Computed values

Formula	Symmetry	Case	Functional	Remark	Work function Φ [eV]
CaY2Zn2	P4/mbm	(100) surface, 12.3 Å film	HSE	-	3.43
InAu2SbBi2	-	(11-20) film, about 9 Å thick (on the ordered crystal's own axes)	optB86b-vdW	-	4.42
ScAuAgGa (110) surface	F-43m	4.6 Å thick layer	r²SCAN	-	4.06
CuClI (100) surface	P-1	12.1 Å thick layer	HISS	-	6.76
ZrWMoN2 (010) surface	Cc	10.4 Å thick layer	TM	-	3.37
La3Pd2Au3 (110) surface	Cmcm	7.7 Å thick layer	r2SCAN-L	-	3.06
Ti3V2C5	-	(010) film, about 8 Å thick, with Cr for the outermost Ti	MVS	doubtful	4.49
Sc2Au4ZnGa (10-10) surface	R-3m	6.6 Å thick layer	r²SCAN	-	3.99
VMo4Si3 (101) surface	I4/mcm	10.7 Å thick layer	vdW-DF3-opt2	-	4.65
NbRu3 (100) surface	I4/mmm	3.8 Å thick layer	r2SCAN+SOC	-	4.18
Mg2Zn2Al (100) surface	P4/mbm	9.9 Å thick layer	GGA-PBEsol	-	3.63
Zr2Ti2C3 (001) surface	C2/m	10.5 Å thick layer	WC	-	2.68